According to r2SCAN, Ba2Ni5Zn12 in R-3m has a Drude plasma frequency of 3.12 eV, a root-mean-square Fermi velocity of 3.37 ×10⁵ m/s, an electrical resistivity times electron MFP of 18.5 ×10⁻¹⁶ Ω m², a minimum unscreened plasma frequency of 2.96 eV, a Drude plasma energy (maximum over directions) of 3.42 eV and a resistivity × MFP along the best axis of 15.3 ×10⁻¹⁶ Ω m².
According to r2SCAN, Sc2S3 in C2/c has a computed minimum direct band gap of 1.47 eV. Measurements on Sc2S3 (Fddd) find a band gap of 2.8 eV.
At the r2SCAN level, BaPtGe2 in Cmcm shows a width of the hyperbolic region of 0.00 eV and an interband ε2 averaged over 800–2500 nm of 23.
At the r2SCAN+rVV10 level, Sr2MnAs2 in Cmc2_1 shows a Bader volume averaged over Sr sites of 20.5 Å3, a Bader volume averaged over Mn sites of 16.6 Å3 and a Bader volume averaged over As sites of 40.0 Å3.
According to r2SCAN, Ni8As2P in C2/m has a real permittivity ε′ at 633 nm of -4.1 and an imaginary permittivity ε″ at 633 nm of 19.
According to r2SCAN, Zn2GaAl4 in R-3m has an electronic density of states at the Fermi level N(EF) of 0.32 per eV per atom.
According to r2SCAN, Gd2SnH2 in I4/mmm has a formation energy of -0.79 eV per atom.
At the r2SCAN+U level, Sr3Co2O5Cl2 in Imm2 shows an electron effective mass along the c axis of 2.0 m_e and an a-axis electron effective mass of 7.3 m_e.